Simulation summary

With r2SCAN+rVV10, we obtain for the reaction O-AlMeCl* + H2O → O-AlMe(OH)* + HCl (co-reactant's ligand exchange; following O-H* + AlMe2Cl → O-AlMeCl* + CH4; the grafted Al is bonded to one O and one OH of the surface) on α-cristobalite SiO2(101) with 4.9 single silanols per nm² (1.63 nm² cell) (remark: not checked against measurements; includes a rearrangement of the surface) a binding energy of the reactant to the surface (negative if bound) of -1.14 eV.
Calculations on the reaction Si-H* + AlMe2Cl → Si-Me* + AlHMeCl (ligand's swap with surface hydrogen) on H:Si(100)-2×1 with both atoms of every dimer singly terminated (1.18 nm² cell) with HSE06-D3(BJ)//r2SCAN+rVV10 with a ωB97M-V cluster correction (remark: not checked against measurements) yield a binding energy of the reactant to the surface (negative if bound) of -0.64 eV, an E(separated products) − E(separated reactants) of 0.03 eV, an energy change on going from infinitely separated reactants to surface-bound products, before any desorb of -0.56 eV and a desorption energy of the gas-phase product of 0.59 eV.